the gas-phase dissociative electron attachment e⁻ + Mo(CO)5(OH2) → Mo(CO)5⁻ + H2O was studied in r2SCAN-D4//ωB97X-D3(BJ) (remark: not checked against measurements), where its thermochemical onset at 0 K equals -1.32 eV.
Within CCSD(T)//ωB97X-D3(BJ), the RhF2⁺ + NH2 + 2e⁻ channel in electron ionization of gas-phase RhF2(NH2) (remark: not checked against measurements; a ground state's spin is unsure) is found to have a thermochemical onset at 0 K of 12.72 eV.
Within B2GP-PLYP-D3(BJ)//ωB97X-D3(BJ), the reaction CHF2CHF2(g) + e⁻ → CHF2CHF⁺(g) + F(g) + 2e⁻ (parent molecule: 1,1,2,2-tetrafluoroethane) (remark: this method's mean absolute error is over its lab check's limit) is found to have a thermochemical onset at 0 K of 14.27 eV.
the reaction RuO2I(g) + e⁻ → RuOI⁺(g) + O(g) + 2e⁻ was studied in r2SCAN-D4//ωB97X-D3(BJ) (remark: not checked against measurements; a ground state's spin is unsure), where its thermochemical onset at 0 K equals 14.28 eV.
Within B2GP-PLYP-D3(BJ)//ωB97X-D3(BJ), the gas-phase dissociative ionization e⁻ + 1-C4F8 → C2F5 + C2F3⁺ + 2 e⁻ (parent molecule: octafluoro-1-butene) (remark: this method's mean absolute error is over its lab check's limit; a ground state's spin is unsure) is found to have a thermochemical onset at 0 K of 14.44 eV.
Within B2GP-PLYP-D3(BJ)//ωB97X-D3(BJ), the gas-phase dissociative electron attachment e⁻ + BMe2(NHMe) → BMe2 + NHMe⁻ (remark: not checked against measurements) is found to have a thermochemical onset at 0 K of 5.16 eV.
Within ωB97M-V//ωB97X-D3(BJ), the process C5F12(g) + e⁻ → CF3CFCF2CF2CF3⁺(g, rearranged) + F(g) + 2e⁻ (parent molecule: perfluoropentane) is found to have a thermochemical onset at 0 K of 14.08 eV.
dissociative electron attachment to gas-phase HfF4(NH3) producing HfF4⁻ and NH3 was studied in B2GP-PLYP-D3(BJ)//ωB97X-D3(BJ) (remark: not checked against measurements), where its thermochemical onset at 0 K equals 0.65 eV.
the gas-phase dissociative electron attachment e⁻ + MoO(OMe)2 → Mo(OMe)2 + O⁻ was studied in r2SCAN-D4//ωB97X-D3(BJ) (remark: not checked against measurements; a ground state's spin is unsure), where its thermochemical onset at 0 K equals 5.65 eV.
the gas-phase dissociative electron attachment e⁻ + Ti(NMe2)(OH) → Ti(OH) + NMe2⁻ was studied in ωB97M-V//ωB97X-D3(BJ) (remark: not checked against measurements; a ground state's spin is unsure), where its thermochemical onset at 0 K equals 3.07 eV.
Within r2SCAN-D4//ωB97X-D3(BJ), the gas-phase ion-pair formation e⁻ + SnMe3(CF3) → SnMe2(CF3)⁺ + CH3⁻ + e⁻ (remark: not checked against measurements) is found to have a thermochemical onset at 0 K of 10.03 eV.
dissociative electron attachment to gas-phase RhF(CO)3 producing RhF(CO)2⁻ and CO was studied in PBE0-D3(BJ)//ωB97X-D3(BJ) (remark: not checked against measurements), where its thermochemical onset at 0 K equals -0.69 eV.
the gas-phase dissociative electron attachment e⁻ + SnMe3I → SnMe2I + CH3⁻ was studied in CCSD(T)//ωB97X-D3(BJ) (remark: not checked against measurements), where its thermochemical onset at 0 K equals 2.87 eV.
the gas-phase ion-pair formation e⁻ + WCl5(SMe) → WCl4(SMe)⁺ + Cl⁻ + e⁻ was studied in B2GP-PLYP-D3(BJ)//ωB97X-D3(BJ) (remark: not checked against measurements), where its thermochemical onset at 0 K equals 6.60 eV.
Within r2SCAN-D4//ωB97X-D3(BJ), the gas-phase dissociative electron attachment e⁻ + YCl3(SMe2) → YCl2(SMe2)⁻ (as loosely held pieces) + Cl (remark: not checked against measurements; a ground state's spin is unsure) is found to have a thermochemical onset at 0 K of 5.18 eV.
Within B2GP-PLYP-D3(BJ)//ωB97X-D3(BJ), the gas-phase ion-pair formation e⁻ + C3F8 → n-C3F7⁺ + F⁻ + e⁻ (parent molecule: octafluoropropane) (remark: not checked against measurements) is found to have a thermochemical onset at 0 K of 11.01 eV.
Within ωB97M-V//ωB97X-D3(BJ), the gas-phase DEA pathway from Re(OH)2 to the fragment anion OH⁻ and its neutral counterpart Re(OH) (remark: not checked against measurements; a ground state's spin is unsure) is found to have a thermochemical onset at 0 K of 2.86 eV.
the gas-phase dissociative electron attachment e⁻ + TeMe(SH) → Te(SH) + CH3⁻ was studied in ωB97M-V//ωB97X-D3(BJ) (remark: not checked against measurements), where its thermochemical onset at 0 K equals 2.12 eV.
Within ωB97M-V//ωB97X-D3(BJ), the electron-attachment-induced cleavage of vapor-phase MoH2Cl4 into neutral MoH2Cl3 and the atomic chlorine anion (remark: not checked against measurements; the neutral has a lower form) is found to have a thermochemical onset at 0 K of -1.86 eV.
the electron-induced loss of a singly charged iodine cation from gas-phase TiI2 leaving neutral TiI and 2 free electrons was studied in CCSD(T)//ωB97X-D3(BJ) (remark: not checked against measurements; includes a large, rough spin-orbit shift), where its thermochemical onset at 0 K equals 13.97 eV.
the electron-attachment-induced cleavage of vapor-phase CCl2BrI into neutral CCl2I and the atomic bromine anion was studied in ωB97M-V//ωB97X-D3(BJ) (remark: not checked against measurements), where its thermochemical onset at 0 K equals -1.06 eV.
Within ωB97M-V//ωB97X-D3(BJ), the TaCl5⁻ + CO⁺ ion-pair channel of gas-phase TaCl5(CO) under electron impact (remark: not checked against measurements) is found to have a thermochemical onset at 0 K of 11.85 eV.
Within r2SCAN-D4//ωB97X-D3(BJ), the gas-phase dissociative electron attachment e⁻ + Mg(iPr)Cl → Mg(iPr) + Cl⁻ (remark: not checked against measurements) is found to have a thermochemical onset at 0 K of 1.19 eV.
Within PBE0-D3(BJ)//ωB97X-D3(BJ), the gas-phase ion-pair formation e⁻ + AsCl2(SH) → AsCl2⁺ + SH⁻ + e⁻ (remark: not checked against measurements) is found to have a thermochemical onset at 0 K of 8.97 eV.
Within PBE0-D3(BJ)//ωB97X-D3(BJ), the gas-phase dissociative ionization e⁻ + MoMe3 → MoMe2 + CH3⁺ + 2 e⁻ (remark: not checked against measurements) is found to have a thermochemical onset at 0 K of 12.44 eV.
the gas-phase ion-pair formation e⁻ + CF3SH → CF2SH⁺ + F⁻ + e⁻ (parent molecule: trifluoromethanethiol) was studied in CCSD(T)//ωB97X-D3(BJ) (remark: not checked against measurements), where its thermochemical onset at 0 K equals 9.45 eV.
the electron-attachment-induced cleavage of vapor-phase SiHF2Br into neutral SiHF2 and the atomic bromine anion was studied in CCSD(T)//ωB97X-D3(BJ) (remark: not checked against measurements), where its thermochemical onset at 0 K equals 0.96 eV.
the gas-phase dissociative electron attachment e⁻ + isoprene → CH3C(CH2)CCH2⁻ + H (parent molecule: 2-methyl-1,3-butadiene) was studied in PBE0-D3(BJ)//ωB97X-D3(BJ) (remark: not checked against measurements), where its thermochemical onset at 0 K equals 3.47 eV.
Within CCSD(T)//ωB97X-D3(BJ), the gas-phase dissociative electron attachment e⁻ + InMe2(SH) → InMe2 + SH⁻ (remark: not checked against measurements) is found to have a thermochemical onset at 0 K of 1.17 eV.
Within r2SCAN-D4//ωB97X-D3(BJ), the gas-phase dissociative electron attachment e⁻ + SiBr3I → SiBr2I + Br⁻ (remark: not checked against measurements) is found to have a thermochemical onset at 0 K of 0.26 eV.
the InH2⁺ + H2O + 2e⁻ channel in electron ionization of gas-phase InH2(OH2) was studied in CCSD(T)//ωB97X-D3(BJ) (remark: not checked against measurements), where its thermochemical onset at 0 K equals 7.02 eV.
Within B2GP-PLYP-D3(BJ)//ωB97X-D3(BJ), the gas-phase dissociative ionization e⁻ + HfI4 → HfI3 + I⁺ + 2 e⁻ (remark: not checked against measurements; includes a large, rough spin-orbit shift) is found to have a thermochemical onset at 0 K of 14.17 eV.